First-principles data

Q: What does r2SCAN+rVV10 give for a free-standing (001) film of 6 cation layers cut from tetragonal (P42/nmc) HfO2 (indexed on a 3.6 × 3.6 × 5.2 Å cell, with 1 H2O taken up on each face per 25 Å² cell) (remark: not checked against measurements; the film left that phase as it relaxed, and what it became depends on the search)?
A: The distance between cation planes 1 and 2, counting inward from the surface (average of top and bottom faces) is 2.607 Å, the distance between cation planes 2 and 3, counting inward from the surface (average of top and bottom faces) is 2.616 Å and the distance between cation planes 3 and 4, counting inward from the surface (average of top and bottom faces) is 2.613 Å.

Task: estimate the r2SCAN+rVV10 result for a free-standing (011) slab of monoclinic (P21/c) ZrO₂ with 8 cation layers (H₂O uptake: 4 per 38 Å² per face) (remark: not checked against measurements).
Answer: distance between cation planes 1 and 2, counting inward from the surface (average of top and bottom faces) 1.593 Å, distance between cation planes 2 and 3, counting inward from the surface (average of top and bottom faces) 2.127 Å, distance between cation planes 3 and 4, counting inward from the surface (average of top and bottom faces) 1.580 Å and distance between cation planes 4 and 5, counting inward from the surface (average of top and bottom faces) 2.137 Å